First-principles data

Calculations on Zn2Pt3O8 (R-3m) (temperature: 300) with Boltzmann equation in PET-MAD, on a structure that the potential relaxed and DFT didn't yield a coherence fraction κC/κL at 300 K (MLIP, BTE) of 1.30 %, a fractional four-phonon scattering rate Γ4/Γ_tot of heat-carrying phonons at 300 K from the Boltzmann transport equation (BTE) using an ML interatomic potential of 4.8 %, a thermal-conductivity-weighted median phonon mean free path at 300 K from the BTE with a machine-learning interatomic potential of 153.8 nm, a MLIP lattice thermal conductivity in the a direction at 300 K from the phonon BTE of 31.23 W m⁻¹ K⁻¹, a lattice thermal conductivity κb at 300 K from BTE calculations with an ML potential of 31.23 W m⁻¹ K⁻¹ and a lattice thermal conductivity along the c axis at 300 K (BTE, MLIP) of 6.85 W m⁻¹ K⁻¹.

Calculations on Y2WN4 (Pnma) (temperature: 300) with Boltzmann equation in PET-MAD, on a structure that the potential relaxed and DFT didn't yield a coherence fraction κC/κL at 300 K (MLIP, BTE) of 2.70 %, a fractional four-phonon scattering rate Γ4/Γ_tot of heat-carrying phonons at 300 K from the Boltzmann transport equation (BTE) using an ML interatomic potential of 3.1 %, a thermal-conductivity-weighted median phonon mean free path at 300 K from the BTE with a machine-learning interatomic potential of 84.7 nm, a MLIP lattice thermal conductivity in the a direction at 300 K from the phonon BTE of 6.66 W m⁻¹ K⁻¹, a lattice thermal conductivity κb at 300 K from BTE calculations with an ML potential of 10.89 W m⁻¹ K⁻¹ and a lattice thermal conductivity along the c axis at 300 K (BTE, MLIP) of 11.02 W m⁻¹ K⁻¹.

Calculations on MgAl2Te4 (Pmm2) (temperature: 300) with Boltzmann equation in PET-MAD, on a structure that the potential relaxed and DFT didn't yield a coherence fraction κC/κL at 300 K (MLIP, BTE) of 1.00 %, a fractional four-phonon scattering rate Γ4/Γ_tot of heat-carrying phonons at 300 K from the Boltzmann transport equation (BTE) using an ML interatomic potential of 11.0 %, a thermal-conductivity-weighted median phonon mean free path at 300 K from the BTE with a machine-learning interatomic potential of 48.6 nm, a MLIP lattice thermal conductivity in the a direction at 300 K from the phonon BTE of 10.54 W m⁻¹ K⁻¹, a lattice thermal conductivity κb at 300 K from BTE calculations with an ML potential of 7.44 W m⁻¹ K⁻¹ and a lattice thermal conductivity along the c axis at 300 K (BTE, MLIP) of 3.35 W m⁻¹ K⁻¹.

With Boltzmann equation in PET-MAD, on a structure that the potential relaxed and DFT didn't, we obtain for Cs2HgSnTe4 (I-42m) (temperature: 300) a coherence fraction κC/κL at 300 K (MLIP, BTE) of 12.28 %, a fractional four-phonon scattering rate Γ4/Γ_tot of heat-carrying phonons at 300 K from the Boltzmann transport equation (BTE) using an ML interatomic potential of 15.0 %, a thermal-conductivity-weighted median phonon mean free path at 300 K from the BTE with a machine-learning interatomic potential of 11.6 nm, a MLIP lattice thermal conductivity in the a direction at 300 K from the phonon BTE of 0.40 W m⁻¹ K⁻¹, a lattice thermal conductivity κb at 300 K from BTE calculations with an ML potential of 0.40 W m⁻¹ K⁻¹ and a lattice thermal conductivity along the c axis at 300 K (BTE, MLIP) of 0.85 W m⁻¹ K⁻¹.

Calculations on P2O5 (Fdd2) (temperature: 300, grain: 20) with Boltzmann equation in PET-MAD, on a structure that the potential relaxed and DFT didn't yield a coherence fraction κC/κL at 300 K (MLIP, BTE) of 19.89 %, a fractional four-phonon scattering rate Γ4/Γ_tot of heat-carrying phonons at 300 K from the Boltzmann transport equation (BTE) using an ML interatomic potential of 24.6 %, a thermal-conductivity-weighted median phonon mean free path at 300 K from the BTE with a machine-learning interatomic potential of 3.2 nm, a MLIP lattice thermal conductivity in the a direction at 300 K from the phonon BTE of 2.95 W m⁻¹ K⁻¹, a lattice thermal conductivity κb at 300 K from BTE calculations with an ML potential of 3.33 W m⁻¹ K⁻¹ and a lattice thermal conductivity along the c axis at 300 K (BTE, MLIP) of 1.75 W m⁻¹ K⁻¹.

With Boltzmann equation in PET-OMat, on a structure that the potential relaxed and DFT didn't, we obtain for Mg4NiO5 (Immm) (temperature: 300) a coherence fraction κC/κL at 300 K (MLIP, BTE) of 3.45 %, a fractional four-phonon scattering rate Γ4/Γ_tot of heat-carrying phonons at 300 K from the Boltzmann transport equation (BTE) using an ML interatomic potential of 7.0 %, a thermal-conductivity-weighted median phonon mean free path at 300 K from the BTE with a machine-learning interatomic potential of 59.1 nm, a MLIP lattice thermal conductivity in the a direction at 300 K from the phonon BTE of 28.57 W m⁻¹ K⁻¹, a lattice thermal conductivity κb at 300 K from BTE calculations with an ML potential of 21.39 W m⁻¹ K⁻¹ and a lattice thermal conductivity along the c axis at 300 K (BTE, MLIP) of 20.12 W m⁻¹ K⁻¹.

With Boltzmann equation in PET-MAD, on a structure that the potential relaxed and DFT didn't, we obtain for SrNi4O8 (R-3m) (temperature: 300) a coherence fraction κC/κL at 300 K (MLIP, BTE) of 18.51 %, a fractional four-phonon scattering rate Γ4/Γ_tot of heat-carrying phonons at 300 K from the Boltzmann transport equation (BTE) using an ML interatomic potential of 3.6 %, a thermal-conductivity-weighted median phonon mean free path at 300 K from the BTE with a machine-learning interatomic potential of 5.9 nm, a MLIP lattice thermal conductivity in the a direction at 300 K from the phonon BTE of 4.92 W m⁻¹ K⁻¹, a lattice thermal conductivity κb at 300 K from BTE calculations with an ML potential of 4.92 W m⁻¹ K⁻¹ and a lattice thermal conductivity along the c axis at 300 K (BTE, MLIP) of 2.27 W m⁻¹ K⁻¹.

Experiment gives ZnS (F-43m) a thermal conductivity of 26.4 W/(m K) (zincblende, 273 K, natural mineral) and a thermal conductivity of 26.6 W/(m K) (cubic, single crystal, 298 K). With Boltzmann equation in PET-MAD, on a structure that the potential relaxed and DFT didn't, we obtain for ZnS (F-43m) (temperature: 300) a coherence fraction κC/κL at 300 K (MLIP, BTE) of 1.21 %, a fractional four-phonon scattering rate Γ4/Γ_tot of heat-carrying phonons at 300 K from the Boltzmann transport equation (BTE) using an ML interatomic potential of 23.2 %, a thermal-conductivity-weighted median phonon mean free path at 300 K from the BTE with a machine-learning interatomic potential of 413.3 nm, a MLIP lattice thermal conductivity in the a direction at 300 K from the phonon BTE of 43.98 W m⁻¹ K⁻¹, a lattice thermal conductivity κb at 300 K from BTE calculations with an ML potential of 43.98 W m⁻¹ K⁻¹ and a lattice thermal conductivity along the c axis at 300 K (BTE, MLIP) of 43.98 W m⁻¹ K⁻¹.

Calculations on Li2ZnTiO4 (I-42m) (temperature: 300) with Boltzmann equation in PET-MAD, on a structure that the potential relaxed and DFT didn't yield a coherence fraction κC/κL at 300 K (MLIP, BTE) of 1.40 %, a fractional four-phonon scattering rate Γ4/Γ_tot of heat-carrying phonons at 300 K from the Boltzmann transport equation (BTE) using an ML interatomic potential of 8.2 %, a thermal-conductivity-weighted median phonon mean free path at 300 K from the BTE with a machine-learning interatomic potential of 47.7 nm, a MLIP lattice thermal conductivity in the a direction at 300 K from the phonon BTE of 19.96 W m⁻¹ K⁻¹, a lattice thermal conductivity κb at 300 K from BTE calculations with an ML potential of 19.96 W m⁻¹ K⁻¹ and a lattice thermal conductivity along the c axis at 300 K (BTE, MLIP) of 10.25 W m⁻¹ K⁻¹.

With Boltzmann equation in PET-MAD, on a structure that the potential relaxed and DFT didn't, we obtain for ZnPtO3 (R-3) (temperature: 300) a coherence fraction κC/κL at 300 K (MLIP, BTE) of 2.81 %, a fractional four-phonon scattering rate Γ4/Γ_tot of heat-carrying phonons at 300 K from the Boltzmann transport equation (BTE) using an ML interatomic potential of 12.7 %, a thermal-conductivity-weighted median phonon mean free path at 300 K from the BTE with a machine-learning interatomic potential of 47.9 nm, a MLIP lattice thermal conductivity in the a direction at 300 K from the phonon BTE of 12.15 W m⁻¹ K⁻¹, a lattice thermal conductivity κb at 300 K from BTE calculations with an ML potential of 12.15 W m⁻¹ K⁻¹ and a lattice thermal conductivity along the c axis at 300 K (BTE, MLIP) of 6.23 W m⁻¹ K⁻¹.

With Boltzmann equation in PET-MAD, on a structure that the potential relaxed and DFT didn't, we obtain for Mg2SnO4 (Fd-3m) (temperature: 300) a coherence fraction κC/κL at 300 K (MLIP, BTE) of 5.15 %, a fractional four-phonon scattering rate Γ4/Γ_tot of heat-carrying phonons at 300 K from the Boltzmann transport equation (BTE) using an ML interatomic potential of 2.2 %, a thermal-conductivity-weighted median phonon mean free path at 300 K from the BTE with a machine-learning interatomic potential of 90.0 nm, a MLIP lattice thermal conductivity in the a direction at 300 K from the phonon BTE of 24.03 W m⁻¹ K⁻¹, a lattice thermal conductivity κb at 300 K from BTE calculations with an ML potential of 24.03 W m⁻¹ K⁻¹ and a lattice thermal conductivity along the c axis at 300 K (BTE, MLIP) of 24.03 W m⁻¹ K⁻¹.

With Boltzmann equation in PET-MAD, on a structure that the potential relaxed and DFT didn't, we obtain for TaVCo2Ge2 (R3m) (temperature: 300) a coherence fraction κC/κL at 300 K (MLIP, BTE) of 0.94 %, a fractional four-phonon scattering rate Γ4/Γ_tot of heat-carrying phonons at 300 K from the Boltzmann transport equation (BTE) using an ML interatomic potential of 2.3 %, a thermal-conductivity-weighted median phonon mean free path at 300 K from the BTE with a machine-learning interatomic potential of 68.7 nm, a MLIP lattice thermal conductivity in the a direction at 300 K from the phonon BTE of 15.51 W m⁻¹ K⁻¹, a lattice thermal conductivity κb at 300 K from BTE calculations with an ML potential of 15.51 W m⁻¹ K⁻¹ and a lattice thermal conductivity along the c axis at 300 K (BTE, MLIP) of 10.02 W m⁻¹ K⁻¹.

With Boltzmann equation in PET-OMat, on a structure that the potential relaxed and DFT didn't, we obtain for CuPtO2 (Pmna) (temperature: 300, grain: 50) a coherence fraction κC/κL at 300 K (MLIP, BTE) of 0.61 %, a fractional four-phonon scattering rate Γ4/Γ_tot of heat-carrying phonons at 300 K from the Boltzmann transport equation (BTE) using an ML interatomic potential of 13.3 %, a thermal-conductivity-weighted median phonon mean free path at 300 K from the BTE with a machine-learning interatomic potential of 98.7 nm, a MLIP lattice thermal conductivity in the a direction at 300 K from the phonon BTE of 33.83 W m⁻¹ K⁻¹, a lattice thermal conductivity κb at 300 K from BTE calculations with an ML potential of 18.17 W m⁻¹ K⁻¹ and a lattice thermal conductivity along the c axis at 300 K (BTE, MLIP) of 28.00 W m⁻¹ K⁻¹.

Calculations on MgNb6O16 (P1) (temperature: 300) with Boltzmann equation in PET-MAD, on a structure that the potential relaxed and DFT didn't yield a coherence fraction κC/κL at 300 K (MLIP, BTE) of 23.71 %, a fractional four-phonon scattering rate Γ4/Γ_tot of heat-carrying phonons at 300 K from the Boltzmann transport equation (BTE) using an ML interatomic potential of 6.0 %, a thermal-conductivity-weighted median phonon mean free path at 300 K from the BTE with a machine-learning interatomic potential of 12.1 nm, a MLIP lattice thermal conductivity in the a direction at 300 K from the phonon BTE of 4.04 W m⁻¹ K⁻¹, a lattice thermal conductivity κb at 300 K from BTE calculations with an ML potential of 4.02 W m⁻¹ K⁻¹ and a lattice thermal conductivity along the c axis at 300 K (BTE, MLIP) of 3.27 W m⁻¹ K⁻¹.

With Boltzmann equation in PET-MAD, on a structure that the potential relaxed and DFT didn't, we obtain for Cs2Pb2O3 (I213) (temperature: 300) a coherence fraction κC/κL at 300 K (MLIP, BTE) of 20.21 %, a fractional four-phonon scattering rate Γ4/Γ_tot of heat-carrying phonons at 300 K from the Boltzmann transport equation (BTE) using an ML interatomic potential of 13.8 %, a thermal-conductivity-weighted median phonon mean free path at 300 K from the BTE with a machine-learning interatomic potential of 20.0 nm, a MLIP lattice thermal conductivity in the a direction at 300 K from the phonon BTE of 0.86 W m⁻¹ K⁻¹, a lattice thermal conductivity κb at 300 K from BTE calculations with an ML potential of 0.86 W m⁻¹ K⁻¹ and a lattice thermal conductivity along the c axis at 300 K (BTE, MLIP) of 0.86 W m⁻¹ K⁻¹.

With Boltzmann equation in PET-OMat, on a structure that the potential relaxed and DFT didn't, we obtain for KGdO2 (R-3m) (temperature: 300) a coherence fraction κC/κL at 300 K (MLIP, BTE) of 2.88 %, a fractional four-phonon scattering rate Γ4/Γ_tot of heat-carrying phonons at 300 K from the Boltzmann transport equation (BTE) using an ML interatomic potential of 11.1 %, a thermal-conductivity-weighted median phonon mean free path at 300 K from the BTE with a machine-learning interatomic potential of 20.5 nm, a MLIP lattice thermal conductivity in the a direction at 300 K from the phonon BTE of 7.58 W m⁻¹ K⁻¹, a lattice thermal conductivity κb at 300 K from BTE calculations with an ML potential of 7.58 W m⁻¹ K⁻¹ and a lattice thermal conductivity along the c axis at 300 K (BTE, MLIP) of 2.60 W m⁻¹ K⁻¹.

Calculations on Be5Te4Se (R3m) (temperature: 300) with Boltzmann equation in PET-MAD, on a structure that the potential relaxed and DFT didn't yield a coherence fraction κC/κL at 300 K (MLIP, BTE) of 1.61 %, a fractional four-phonon scattering rate Γ4/Γ_tot of heat-carrying phonons at 300 K from the Boltzmann transport equation (BTE) using an ML interatomic potential of 10.2 %, a thermal-conductivity-weighted median phonon mean free path at 300 K from the BTE with a machine-learning interatomic potential of 119.7 nm, a MLIP lattice thermal conductivity in the a direction at 300 K from the phonon BTE of 42.01 W m⁻¹ K⁻¹, a lattice thermal conductivity κb at 300 K from BTE calculations with an ML potential of 42.01 W m⁻¹ K⁻¹ and a lattice thermal conductivity along the c axis at 300 K (BTE, MLIP) of 25.74 W m⁻¹ K⁻¹.

With Boltzmann equation in PET-MAD, on a structure that the potential relaxed and DFT didn't, we obtain for Ti5Ni4CuGaGe4 (R3m) (temperature: 300) a coherence fraction κC/κL at 300 K (MLIP, BTE) of 1.94 %, a fractional four-phonon scattering rate Γ4/Γ_tot of heat-carrying phonons at 300 K from the Boltzmann transport equation (BTE) using an ML interatomic potential of 3.9 %, a thermal-conductivity-weighted median phonon mean free path at 300 K from the BTE with a machine-learning interatomic potential of 43.5 nm, a MLIP lattice thermal conductivity in the a direction at 300 K from the phonon BTE of 14.36 W m⁻¹ K⁻¹, a lattice thermal conductivity κb at 300 K from BTE calculations with an ML potential of 14.36 W m⁻¹ K⁻¹ and a lattice thermal conductivity along the c axis at 300 K (BTE, MLIP) of 10.11 W m⁻¹ K⁻¹.

Calculations on K2BiSc5Te10 (C2/m) (temperature: 300) with Boltzmann equation in PET-MAD, on a structure that the potential relaxed and DFT didn't yield a coherence fraction κC/κL at 300 K (MLIP, BTE) of 15.13 %, a fractional four-phonon scattering rate Γ4/Γ_tot of heat-carrying phonons at 300 K from the Boltzmann transport equation (BTE) using an ML interatomic potential of 11.7 %, a thermal-conductivity-weighted median phonon mean free path at 300 K from the BTE with a machine-learning interatomic potential of 14.4 nm, a MLIP lattice thermal conductivity in the a direction at 300 K from the phonon BTE of 0.51 W m⁻¹ K⁻¹, a lattice thermal conductivity κb at 300 K from BTE calculations with an ML potential of 1.66 W m⁻¹ K⁻¹ and a lattice thermal conductivity along the c axis at 300 K (BTE, MLIP) of 0.90 W m⁻¹ K⁻¹.

With Boltzmann equation in PET-MAD, on a structure that the potential relaxed and DFT didn't, we obtain for Tl2Pb4Mg3Ge4S16 (I-42d) (temperature: 300) a coherence fraction κC/κL at 300 K (MLIP, BTE) of 58.68 %, a fractional four-phonon scattering rate Γ4/Γ_tot of heat-carrying phonons at 300 K from the Boltzmann transport equation (BTE) using an ML interatomic potential of 14.7 %, a thermal-conductivity-weighted median phonon mean free path at 300 K from the BTE with a machine-learning interatomic potential of 26.3 nm, a MLIP lattice thermal conductivity in the a direction at 300 K from the phonon BTE of 0.38 W m⁻¹ K⁻¹, a lattice thermal conductivity κb at 300 K from BTE calculations with an ML potential of 0.38 W m⁻¹ K⁻¹ and a lattice thermal conductivity along the c axis at 300 K (BTE, MLIP) of 0.41 W m⁻¹ K⁻¹.

In experiments on MgO (Fm-3m), the thermal conductivity is 36 W/(m K) (approximate value) and the thermal conductivity is 37 W/(m K) (NaCl structure). With Boltzmann equation in PET-MAD, on a structure that the potential relaxed and DFT didn't, we obtain for MgO (Fm-3m) (temperature: 300) a coherence fraction κC/κL at 300 K (MLIP, BTE) of 0.45 %, a fractional four-phonon scattering rate Γ4/Γ_tot of heat-carrying phonons at 300 K from the Boltzmann transport equation (BTE) using an ML interatomic potential of 10.2 %, a thermal-conductivity-weighted median phonon mean free path at 300 K from the BTE with a machine-learning interatomic potential of 33.9 nm, a MLIP lattice thermal conductivity in the a direction at 300 K from the phonon BTE of 54.26 W m⁻¹ K⁻¹, a lattice thermal conductivity κb at 300 K from BTE calculations with an ML potential of 54.26 W m⁻¹ K⁻¹ and a lattice thermal conductivity along the c axis at 300 K (BTE, MLIP) of 54.26 W m⁻¹ K⁻¹.

Calculations on Tl3GeTe3 (R-3) (temperature: 300) with Boltzmann equation in PET-MAD, on a structure that the potential relaxed and DFT didn't yield a coherence fraction κC/κL at 300 K (MLIP, BTE) of 22.39 %, a fractional four-phonon scattering rate Γ4/Γ_tot of heat-carrying phonons at 300 K from the Boltzmann transport equation (BTE) using an ML interatomic potential of 10.8 %, a thermal-conductivity-weighted median phonon mean free path at 300 K from the BTE with a machine-learning interatomic potential of 16.5 nm, a MLIP lattice thermal conductivity in the a direction at 300 K from the phonon BTE of 0.36 W m⁻¹ K⁻¹, a lattice thermal conductivity κb at 300 K from BTE calculations with an ML potential of 0.36 W m⁻¹ K⁻¹ and a lattice thermal conductivity along the c axis at 300 K (BTE, MLIP) of 0.40 W m⁻¹ K⁻¹.

With Boltzmann equation in PET-MAD, on a structure that the potential relaxed and DFT didn't, we obtain for GeS2 (P42/nmc) (temperature: 300) a coherence fraction κC/κL at 300 K (MLIP, BTE) of 1.00 %, a fractional four-phonon scattering rate Γ4/Γ_tot of heat-carrying phonons at 300 K from the Boltzmann transport equation (BTE) using an ML interatomic potential of 7.0 %, a thermal-conductivity-weighted median phonon mean free path at 300 K from the BTE with a machine-learning interatomic potential of 54.2 nm, a MLIP lattice thermal conductivity in the a direction at 300 K from the phonon BTE of 35.83 W m⁻¹ K⁻¹, a lattice thermal conductivity κb at 300 K from BTE calculations with an ML potential of 35.83 W m⁻¹ K⁻¹ and a lattice thermal conductivity along the c axis at 300 K (BTE, MLIP) of 0.47 W m⁻¹ K⁻¹.

With Boltzmann equation in PET-MAD, on a structure that the potential relaxed and DFT didn't, we obtain for ZnGa2GeN4 (I-4) (temperature: 300) a coherence fraction κC/κL at 300 K (MLIP, BTE) of 0.20 %, a fractional four-phonon scattering rate Γ4/Γ_tot of heat-carrying phonons at 300 K from the Boltzmann transport equation (BTE) using an ML interatomic potential of 3.6 %, a thermal-conductivity-weighted median phonon mean free path at 300 K from the BTE with a machine-learning interatomic potential of 305.4 nm, a MLIP lattice thermal conductivity in the a direction at 300 K from the phonon BTE of 86.34 W m⁻¹ K⁻¹, a lattice thermal conductivity κb at 300 K from BTE calculations with an ML potential of 86.34 W m⁻¹ K⁻¹ and a lattice thermal conductivity along the c axis at 300 K (BTE, MLIP) of 83.51 W m⁻¹ K⁻¹.